DFT results

SrLa4Si3O13 (P63) by r2SCAN => mn* parallel to the (001) plane 19 m_e, effective mass of electrons along the crystallographic c axis 22 m_e
Li2Mn(CO3)(SO4) (P21/m) by r2SCAN+U => electron effective mass me* along the b direction 0.70 m_e, electron effective mass at 2° from the a axis 0.75 m_e, electron effective mass me* at 2° from the (001) normal 0.84 m_e
BiGaO3 (Pcca) by r2SCAN => electron effective mass me* along the a direction 0.34 m_e, effective mass of electrons along the crystallographic c axis 0.38 m_e, electron effective mass me* along the b direction 0.39 m_e
B-type aluminium metaphosphate (P21/c) by r2SCAN => electron effective mass me* at 29° from the (001) normal 0.55 m_e, electron effective mass me* along the b direction 0.58 m_e, electron effective mass at 29° from the a axis 0.60 m_e
Ba2CrH7 (C2/c) by r2SCAN => CB effective mass me* at 7° from the a* direction 5.9 m_e, conduction-band effective mass at 7° from the c axis 11 m_e, electron effective mass me* along the b direction 11 m_e
Y14Ge4O29F5 (P1) by r2SCAN => electron effective mass me* along the a direction 2.1 m_e
C16H12N8PdPtS4 (C2/m) by r2SCAN+rVV10 => effective mass of electrons along the crystallographic c axis 3.5 m_e, electron effective mass me* along the b direction 13 m_e, effective electron mass along a* 38 m_e
aragonite-type lanthanum orthoborate by r2SCAN => electron effective mass me* along the b direction 7.2 m_e, effective mass of electrons along the crystallographic c axis 16 m_e, electron effective mass me* along the a direction 36 m_e
CaMn2P2 (P-3m1) by r2SCAN => mn* parallel to the (001) plane 0.57 m_e, effective mass of electrons along the crystallographic c axis 6.1 m_e
K2ZrI2Cl4 (I4/mmm) by r2SCAN+rVV10 => mn* parallel to the (001) plane 2.7 m_e, effective mass of electrons along the crystallographic c axis 0.99 m_e
ZnO (P63mc) by r2SCAN => mn* parallel to the (001) plane 0.20 m_e, effective mass of electrons along the crystallographic c axis 0.20 m_e [experimental value: ZnO (wurtzite, P63mc): electron mass = 0.247 m_e (in the basal plane, bare band mass at conduction band minimum, method of four coefficients), electron mass = 0.28 m_e (along c, 300 K)]
Sc(OH)Br2·5H2O (P-1) by r2SCAN+rVV10 => me* (19° from [01−1]) 1.9 m_e, me* (23° from [111]) 2.7 m_e, me* (19° from [1−10]) 3.0 m_e
Cu3Mo2O10 (P21/c) by r2SCAN => electron effective mass me* at 11° from the (001) normal 1.6 m_e, electron effective mass at 11° from the a axis 3.5 m_e, electron effective mass me* along the b direction 8.7 m_e
C11H10CrO3 (P21/m) by r2SCAN+rVV10 => conduction-band effective mass at 4° from the c axis 2.4 m_e, electron effective mass me* along the b direction 2.7 m_e, CB effective mass me* at 4° from the a* direction 3.5 m_e
calcium dicarbide (CaC2) (C2/m) by r2SCAN => electron effective mass me* at 2° from the (001) normal 0.33 m_e, electron effective mass me* along the b direction 0.37 m_e, electron effective mass at 2° from the a axis 1.2 m_e
Sc(HPO4)(H2PO4)·H2O (P21/c) by r2SCAN => electron effective mass at 5° from the a axis 6.0 m_e, electron effective mass me* along the b direction 14 m_e, electron effective mass me* at 5° from the (001) normal 21 m_e